Simulation summary

Crystal & Case & Method & Remark & Result \\
\hline
Pca2₁ ZrO$_{2}$ with 3.12% Ge on the cation sites & zero external stress, random alloy modelled by one Zr$_{31}$GeO$_{64}$ SQS & DFT-LDA & not checked against measurements & unit-cell parameter a 5.219 Å; lattice constant b 5.007 Å; lattice parameter c 5.026 Å \\
a (001) superlattice of perovskite SrTiO3 and BaTiO3 & 2 and 2 cation planes in turn, stress-free, space group Cm, pseudocubic axes a ≤ b & DFT (PBEsol) & not checked against measurements; its symmetry isn't settled & cell parameter a 3.939 Å; lattice parameter b 3.939 Å; c 3.946 Å; V per formula unit 61.24 Å^3; mean bridging-anion bond angle between neighbouring octahedra 173.7 deg; maximum deviation from 90° of the angles between lattice vectors 0.1 deg \\
layered hexagonal AlN with buckling suppressed by constraint & -2% biaxial strain relative to the wurtzite phase's (0001) plane & DFT-LDA & not checked against measurements & unit-cell parameter a 3.027 Å; lattice parameter c 4.448 Å \\
wurtzite-type ZnO with magnesium substituted on 66.7% of the cation sites & (0001) layer biaxially strained by +2%, one Mg$_{32}$Zn$_{16}$O$_{48}$ quasirandom cell, no configurational averaging & DFT-LDA & not checked against measurements & unit-cell parameter a 3.293 Å; lattice parameter c 4.894 Å \\